Simulation summary

| Formula | Space group | Case | Functional | Remark | Result |
|---|---|---|---|---|---|
| IGZO | P2/m, #10 | technetium atom occupying a gallium lattice site, ordered cations, spin moment of 3 μB in the +1 charge state and 4 μB in the 0 charge state | HSE06 hybrid DFT | such barriers missed their lab check, and real ones can be far lower | Eb,n (classical, CC diagram, q = +1 before capture) 0.20 eV; ΔEb for hole capture, q = 0 (classical, from potential energy curves along the configuration coordinate) 0.42 eV |
| the fifth intermediate in the aqueous cleavage of the Si-N bond of Si(NH2)3-NHSi(OH)3 (a cluster model of silicon nitride) by HF with H3O⁺ | - | 3 further explicit waters, etchant at 1 mol/L, its parts already together, associative path; at this point: adduct | B3LYP-D4/C-PCM | - | distance between the central Si and the leaving N 2.022 angstrom |
| SiMe3(NHSiMe3) adsorbed on α-cristobalite SiO2(101) with 4.9 single silanols per nm² | - | non-dissociative adsorption, θ = 0.61 nm⁻² | r2SCAN+rVV10 | - | surface deformation energy 0.16 eV; adsorbate contribution to the deformation energy 0.09 eV; interaction energy between the distorted adsorbate and distorted surface -1.15 eV; adsorption energy contribution from nonlocal vdW correlation -0.46 eV |
| divanadium hydride | I41/amd, #141 | r2SCAN-relaxed structure | LAK + Boltzmann transport with a constant mean free path | the same calculation in r2SCAN missed its lab check | Hall carrier density at 295 K from the absolute value of the average Hall coefficient 4.15 ×10²² cm⁻³; μH(295 K) per nm of mean free path 1.92 cm²/(V s) |
| NH2/OH/NH-terminated amorphous Si2N2O (1.7, 3.4 and 3.4 groups/nm², respectively) | - | AsH3 adsorbed, supercell area of 1.18 nm² | r2SCAN+rVV10 | one patch of a glass that a learned potential made; the slab has a lower form | closest approach of the molecule's As to any surface H atom 2.88 angstrom; Q_Bader(adsorbate) 0.02 e |
| zinc-blende boron arsenide | - | titanium atom occupying a boron lattice site, charge +1, atom: As with 3 B at 2.03 to 2.11 Å and 1 Ti at 2.33 Å, 2.3 Å from the defect | HSE06 ΔSCF on r2SCAN geometries | such values missed their lab check | binding-energy shift of the As 3d photoemission peak from its position in the defect-free material 0.01 eV |
| Ti3Pt5 | Ibam, #72 | at the r2SCAN equilibrium geometry, lattice constants ordered a < c < b | PBEsol + Boltzmann transport with a constant mean free path | the same calculation in r2SCAN missed its lab check | low-field ordinary Hall constant at 295 K for a field applied along the a direction (positive if hole-like) 0.697 ×10⁻¹⁰ m³/C; weak-field ordinary Hall coefficient at 295 K with the magnetic field along the b axis 1.82 ×10⁻¹⁰ m³/C; RH (ordinary, B → 0, B ∥ c, T = 295 K, negative if electron-like) 2.69 ×10⁻¹⁰ m³/C; directional mean of the ordinary Hall coefficient for ωcτ ≪ 1 at 295 K (RH < 0 for electrons) 1.74 ×10⁻¹⁰ m³/C |
| gas-phase reaction between WOCl4 and H2 yielding the addition product WH(OH)Cl4 | - | - | PBE0-D3(BJ)//ωB97X-D3(BJ) | not checked against measurements | activation enthalpy at 298 K relative to the separated reactants on the singlet surface 183.9 kJ/mol |